With PBEsol, we obtain for a neutral O vacancy (VO) (site 2 of 3) in BaO₆Br₂ in C2/c, no. 15 (36-atom cell, from the pure elements) a formation energy of 0.92 eV.
With LDA, we obtain for a neutral As vacancy (VAs) in La₂AsSe in P4/mmm, no. 123 (32-atom cell, from the pure elements) (remark: doubtful: it includes the strain energy of another functional's geometry) a formation energy of 3.78 eV.
Calculations on a neutral Pt vacancy (VPt) in Ca₂PtPd₃Al₄ in P-4m2, no. 115 (40-atom cell, from the pure elements) with r²SCAN+rVV10 yield a formation energy of 2.18 eV.
Calculations on a neutral Sn-on-Hf antisite defect (SnHf) in HfSnS₂Te₂ in P3m1, no. 156 (24-atom cell, from the pure elements) with LDA (remark: doubtful: it includes the strain energy of another functional's geometry) yield a formation energy of 3.00 eV.
Calculations on a neutral V vacancy (next to 6 Mo, 4 Nb and 4 V) in Nb2V5Mo5 in C2/m (36-atom cell, from the pure elements) with PBEsol yield a formation energy of 4.00 eV.
Calculations on a neutral Sn interstitial in Sc2SnN in P63/mmc (32-atom cell, from the pure elements) with HSE06 (remark: doubtful: it includes the strain energy of another functional's geometry) yield a formation energy of 7.34 eV.
With PBEsol, we obtain for a neutral S vacancy (VS) (site 4 of 5) in MgZn₅S₅Se in Cm, no. 8 (36-atom cell, from the pure elements) a formation energy of 3.83 eV.
Calculations on a neutral In vacancy in La2ZnIn in P4/mmm (32-atom cell, from the pure elements) with vdW-DF3-opt1 (remark: doubtful: it includes the strain energy of another functional's geometry) yield a formation energy of 1.69 eV.
Calculations on a neutral Yb-on-Mg antisite defect (YbMg) in YbMgSn in P31m, no. 157 (27-atom cell, from the pure elements) with MS-PBEl (remark: doubtful: it includes the strain energy of another functional's geometry) yield a formation energy of 0.13 eV.
Calculations on a neutral Ti vacancy (VTi) (site 2 of 3) in ZrTi₅C₆ in C2/m, no. 12 (36-atom cell, from the pure elements) with optB88-vdW (remark: doubtful: it includes the strain energy of another functional's geometry) yield a formation energy of 8.51 eV.
Calculations on a neutral Sn-on-Sb antisite in a sheet of SnBiSbTe4 (28-atom cell, from the pure elements) with PET-OMat-S (machine-learned potential) yield a formation energy of -0.33 eV.
With r²SCAN-L, we obtain for a neutral Al-on-P antisite defect (AlP) (site 2 of 4) in Ga₂AlNP₂ in Cm, no. 8 (36-atom cell, from the pure elements) (remark: doubtful: it includes the strain energy of another functional's geometry) a formation energy of 1.93 eV.